DFT results

At the r²SCAN level, I substituting for Te in HfTe4 [C2/c] (1 in 24) shows a density of electronic states g(E) within roughly 0.4 eV on either side of the Fermi level of 0.219 states/eV per atom. At the HSE level, AsScSr [P4/nmm, tetragonal] shows a density of electronic states g(E) within roughly 0.4 eV on either side of the Fermi level of 0.575 states/eV per atom. At the GFN1-xTB (tight binding) level, a F_S center in NbS [P-3m1, trigonal] (1/18 substitution) shows a density of electronic states g(E) within roughly 0.4 eV on either side of the Fermi level of 1.720 states/eV per atom. According to GGA-PBEsol, a neutral Sc_Au center in AuNi2Sc [P4/mmm, tetragonal] (32-atom supercell) has a density of electronic states g(E) within roughly 0.4 eV on either side of the Fermi level of 0.352 states/eV per atom. According to HSEsol, Al2CuNiRu2 [P4mm, tetragonal] has a density of electronic states g(E) within roughly 0.4 eV on either side of the Fermi level of 0.619 states/eV per atom. At the HSEsol level, AlSn3Sr2Zn4 [C222, orthorhombic] shows a density of electronic states g(E) within roughly 0.4 eV on either side of the Fermi level of 0.186 states/eV per atom. According to HSE, a neutral Co_Zn center (site 2 of 4) in CoMgZn12 [C2/m, monoclinic] (28-atom supercell) has a density of electronic states g(E) within roughly 0.4 eV on either side of the Fermi level of 0.237 states/eV per atom. According to optB88-vdW, a neutral V_Ge center (site 2 of 5) in ordered Sn0.1Si0.4Ge0.5 [R3m, rhombohedral] (30-atom supercell) has a density of electronic states g(E) within roughly 0.4 eV on either side of the Fermi level of 0.200 states/eV per atom.